DFT results

* LuZrOsZn [P4/nmm]: DFT-r2SCAN compression modulus 134 GPa